DFT results

dissociation of gas-phase OsI4⁺ into OsI3⁺ and I | ωB97M-V//ωB97X-D3(BJ) (remark: not checked against measurements; the ion may have a lower form) | dissociation energy at 0 K: 1.80 eV
asymmetric 19.1° tilt grain boundary about [0001], (2 -3 1 0)/(1 -1 0 0) in hcp Ru | LAK + Landauer transport (remark: the same calculation in r2SCAN missed its lab check) | areal resistance: 0.686 fΩ m² | ⟨R⟩ for electrons impinging from the (2 -3 1 0) grain: 50.4 % | ⟨R⟩ for electrons impinging from the (1 -1 0 0) grain: 48.9 % | Landauer conductance per unit cross-sectional area: 0.7231 ×10¹⁵ S/m²
amorphous InGaZnO_x (In/Ga/Zn molar ratio 2/3/1), Ga atom (bonded to 5 O at 1.85 to 1.99 Å), pristine, quenched model 2 | r2SCAN with semicore states (remark: such values missed their lab check; a learned potential made the glass) | NQCC C_Q for Ga-71: -7.4 MHz
Si3Ge in the P-4m2 structure with 4.17% Bi occupancy of the Si sublattice (1.5×10²¹ cm⁻³), ordered alloy, periodic array of neutral dopants, site beside 2 Si and 2 Ge, at the undoped r2SCAN lattice, site symmetry mm2, no spin-orbit coupling | TASK on r2SCAN geometries (remark: not checked against measurements; another form is close in energy, and other methods may prefer it) | valence-band shift ΔEv relative to the undoped crystal, aligned at the host cores: -0.051 eV | valence-band-edge spectral weight after doping: 96 % | Bi contribution to the valence band maximum: 6.2 % | host-core-aligned shift of the conduction band minimum (CBM) with doping: -0.089 eV | spectral weight retained by the conduction band edge: 95 % | Bi character of the CBM: 2.5 %